Computed values

At the DFT (PBE) level, the (010) surface of Ga₂Te₃ [No. 9] (6.4 Å slab) shows a CBM depth below vacuum of 4.4 eV.
According to DFT (PBEsol), the (101̄0) surface of ordered Si₀.₅Sn₀.₅ [No. 186] (film thickness: 11.0 Å, termination: H) has a CBM depth below vacuum of 3.7 eV.
According to PBE+D3, a two-dimensional crystal of ordered GaTe₀.₅Se₀.₅ [No. 8] (1-layer-thick film) (remark: doubtful) has a CBM depth below vacuum of 3.7 eV.
At the DFT (PBE) level, a two-dimensional crystal of ordered HfSTe₀.₂₅Se₀.₇₅ (remark: doubtful) shows a CBM depth below vacuum of 5.0 eV.
According to DFT-LDA, a two-dimensional crystal of SnPtS₄ [No. 10] (2 ML) has a CBM depth below vacuum of 5.0 eV.
According to DFT (PBEsol), the (001) surface of anatase HfO₂ (7.8 Å slab) has a CBM depth below vacuum of 2.1 eV. When HfO2 (phase not stated) is measured, the electron affinity is 2.5 eV.
According to DFT (PBEsol), the (112̄0) surface of ordered In₀.₆Ga₀.₄P₀.₈As₀.₂ [No. 160] (4.1 Å slab) has a CBM depth below vacuum of 3.5 eV.
At the vdW-DF2 level, the (112̄0) surface of ordered In₀.₂Ga₀.₄Al₀.₄P [No. 160] (7.8 Å slab) shows a CBM depth below vacuum of 4.1 eV.
At the rev-vdW-DF2 level, a two-dimensional crystal of ordered Hf₀.₇₅Zr₀.₂₅S₂ shows a CBM depth below vacuum of 5.5 eV.
According to hybrid DFT (HSE06), the (110) surface of elpasolite Rb₂NaCoF₆ (6.1 Å slab) has a CBM depth below vacuum of 4.5 eV.
At the DFT (r2SCAN) level, a two-dimensional crystal of ordered W₀.₅Mo₀.₅Te₂ [No. 8] (1-layer-thick film) shows a CBM depth below vacuum of 3.6 eV.
At the DFT (PBE) level, the (112̄0) surface of ordered Cd₀.₅Zn₀.₅Se [No. 156] (8.3 Å slab) shows a CBM depth below vacuum of 4.0 eV.
At the AM05 level, the (112̄0) surface of Ca₂PI [No. 166] (17.2 Å slab) shows a CBM depth below vacuum of 1.9 eV.
At the HSEsol level, the (001) surface of alpha-cristobalite SiO₂ [No. 92] (6.9 Å slab) shows a CBM depth below vacuum of 3.8 eV. Experimentally, SiO2 (amorphous) has an electron affinity of 0.9 eV (298 K).
At the DFT (PBE) level, the (11-20) surface of MgZnSe2 [P3m1] (8.3 Å film) shows a CBM depth below vacuum of 3.7 eV.
At the HSE06@PBE level, the (10-10) surface of wurtzite InP [P63mc] (7.1 Å film) shows a CBM depth below vacuum of 3.6 eV. Experimentally, InP (F-43m) has an electron affinity of 4.4 eV (approximate value).